{"formula": "HfZrO4 (HZO)", "sg": "#7", "case": "W(Hf)–H(i) complex, polar orthorhombic phase, Hf and Zr in alternate (001) planes, charge -1, spin 1, about C1 symmetry, nucleus: W with 1 H at 1.70 Å and 6 O at 2.05 to 2.20 Å, part of the defect and with the most spin", "xc": "DD-PBE0 on HSE06 geometries", "remark": "transition-metal guests' couplings missed their lab check; the orbital term is left out, and may be large; the isotropic part lacks core polarization", "dipolar hyperfine constant T(¹⁸³W) (A∥ = A_iso + 2T) [MHz]": 12.4}
{"formula": "InGaZnO4 (IGZO)", "sg": "#10", "case": "W(Ga) center, Ga and Zn ordered in rows, charge +2, spin 1/2, about Cs symmetry, nucleus: W with 5 O at 1.84 to 2.11 Å, part of the defect and with the most spin", "xc": "r2SCAN on HSE06 geometries", "remark": "transition-metal guests' couplings missed their lab check; sensitive to the k-mesh; the orbital term is left out, and may be large; the isotropic part lacks core polarization; in a test radical the isotropic part was over 25% off the all-electron value", "dipolar hyperfine constant T(¹⁸³W) (A∥ = A_iso + 2T) [MHz]": -27.8}